LDA+U predicts that TaSbO5 (space group No. 107) has a lowest zone-center optical phonon frequency (negative if imaginary) of -166.5 1/cm.